{"compound": "Fr2NaDyI6", "space_group": "Fm-3m", "method": "r2SCAN+rVV10 shifted to the HSE06 gap", "remark": "4f levels left out", "refractive index at long wavelengths": 1.92, "electronic permittivity": 3.67, "refractive index at 589 nm": 1.98, "Abbe number": 21, "onset of direct absorption at 1 per μm [eV]": 4.40, "computed onset above band gap [eV]": 0.18}
{"compound": "Rb4KTl3Br8", "space_group": "No. 166", "method": "r2SCAN+rVV10 shifted to the HSE06 gap", "refractive index at long wavelengths": 1.80, "electronic permittivity": 3.26, "refractive index at 589 nm": 1.85, "birefringence at long wavelengths": 0.008, "birefringence at 589 nm": 0.009, "Abbe number": 23}
{"compound": "K2HfBr4Cl2", "space_group": "No. 12", "method": "r2SCAN+rVV10 shifted to the HSE06 gap", "refractive index at long wavelengths": 1.84, "electronic permittivity": 3.39, "refractive index at 589 nm": 1.89, "birefringence at long wavelengths": 0.045, "birefringence at 589 nm": 0.055, "Abbe number": 24}
{"compound": "Li3YNp2Se6", "space_group": "No. 12", "method": "r2SCAN shifted to the HSE06 gap", "refractive index at long wavelengths": 2.61, "electronic permittivity": 6.79, "refractive index at 589 nm": 3.07, "birefringence at long wavelengths": 0.342, "birefringence at 589 nm": 0.759, "onset of direct absorption at 1 per μm [eV]": 1.83}